DFT results

HSE06 run on alpha-aluminium oxide (R3̄c), complex formed by F incorporated on the O sublattice and F incorporated on the O sublattice, charge -1, spin 1/2, about C1 symmetry, nucleus: Al with 5 O at 1.89 to 2.07 Å, 2.61 Å from the atom with the most spin (remark: this charge is never the stable one; the isotropic part lacks core polarization) finished: aluminum-27 A-tensor principal value closest to zero = 574 MHz, aluminum-27 A-tensor principal value ranked second by magnitude = 574 MHz, principal ²⁷Al hyperfine coupling of largest magnitude = 632 MHz
HSE06 run on 2H-aluminium nitride, Sr incorporated on the Al sublattice, charge 0, spin 1/2, about Cs symmetry, nucleus: Al with 4 N at 1.87 to 1.90 Å, 3.19 Å from the atom with the most spin (remark: the isotropic part lacks core polarization) finished: aluminum-27 A-tensor principal value closest to zero = 0.59 MHz, aluminum-27 A-tensor principal value ranked second by magnitude = 0.73 MHz, principal ²⁷Al hyperfine coupling of largest magnitude = 2.82 MHz